Crystal, Space group, System, Functional, Remark, Result
Sr2HfSnO6, I4/m, under biaxial strain of -1% in the (001) plane, GGA-PBEsol, -, strain normal to the (001) plane 0.617 %
rock-salt tantalum(IV) carbide, -, -, LDA, without LO-TO splitting, highest zone-center phonon 575 cm-1
BaPbTi2O6, I4mm, +1% biaxial strain in the (110) plane, SevenNet-0 (machine-learned potential), -, "energy relative to the unstrained cell 0.829 meV/atom; mean in-plane stress, positive in tension 0.911 GPa"
ordered Sc0.5Al0.5N, C2/m, under biaxial strain of +0.8% in the (010) plane, GGA-PBE, -, volume 10 Å³/atom
InPbS2, P4/mmm, -, GGA-PBEsol, -, volume 24 Å³/atom
In6AsSb5, P3m1, under biaxial strain of +2% in the (0001) plane, r²SCAN, -, lattice constant a 4.680 Å; lattice constant c 22.18 Å; density 5.418 g/cm³; mean distance to the nearest neighbour 2.806 Å; shortest distance from Sb to its first shell of neighbours 2.837 Å; longest distance from Sb to its first shell of neighbours 2.856 Å
In5AlN6, P-4m2, under biaxial strain of +2.25% in the (001) plane, GGA-PBEsol, -, volume 15 Å³/atom
TiCo3O6, R3, -, GGA-PBE, doubtful: the gap is so narrow that the bands may be inverted, hole mass (harmonic mean over directions) 3.768 m_e